r2SCAN+U run on Sr6NiRu2O12 (#12) finished: phonon cutoff frequency = 789 cm-1, maximum ω_LO(Γ) = 789 cm-1, average phonon frequency = 296 cm-1, Debye temperature from the mean phonon frequency = 569 K, max. phononic bandgap width = 18 cm-1, phonon zero-point energy E_ZP = 55.1 meV per atom
r2SCAN run on Ca2Pt2Ge (C2/c) finished: phonon cutoff frequency = 237 cm-1, average phonon frequency = 136 cm-1, Debye temperature from the mean phonon frequency = 261 K, max. phononic bandgap width = 0 cm-1, phonon zero-point energy E_ZP = 25.3 meV per atom, specific heat c_v at 298 K = 0.220 J g⁻¹ K⁻¹
r2SCAN run on AgWSbO6 (#163) finished: phonon cutoff frequency = 769 cm-1, average phonon frequency = 357 cm-1, Debye temperature from the mean phonon frequency = 685 K, max. phononic bandgap width = 98 cm-1, phonon zero-point energy E_ZP = 66.4 meV per atom, specific heat c_v at 298 K = 0.332 J g⁻¹ K⁻¹
r2SCAN+U run on BiMnVO5 (#2) finished: phonon cutoff frequency = 906 cm-1, maximum ω_LO(Γ) = 906 cm-1, average phonon frequency = 344 cm-1, Debye temperature from the mean phonon frequency = 660 K, max. phononic bandgap width = 145 cm-1, phonon zero-point energy E_ZP = 64.0 meV per atom
r2SCAN run on FeSbTe (#14) (remark: may be too low, without LO-TO splitting) finished: phonon cutoff frequency = 267 cm-1
r2SCAN run on CrCoPt2 (P4/mmm) finished: phonon cutoff frequency = 285 cm-1, average phonon frequency = 162 cm-1, Debye temperature from the mean phonon frequency = 312 K, max. phononic bandgap width = 21 cm-1, phonon zero-point energy E_ZP = 30.2 meV per atom, specific heat c_v at 298 K = 0.188 J g⁻¹ K⁻¹
r2SCAN run on La3FeSiS7 (#173) finished: phonon cutoff frequency = 561 cm-1, maximum ω_LO(Γ) = 558 cm-1, average phonon frequency = 203 cm-1, Debye temperature from the mean phonon frequency = 389 K, max. phononic bandgap width = 97 cm-1, phonon zero-point energy E_ZP = 37.7 meV per atom
r2SCAN run on CdSnF6 (#148) finished: phonon cutoff frequency = 631 cm-1, maximum ω_LO(Γ) = 628 cm-1, average phonon frequency = 264 cm-1, Debye temperature from the mean phonon frequency = 507 K, max. phononic bandgap width = 134 cm-1, phonon zero-point energy E_ZP = 49.1 meV per atom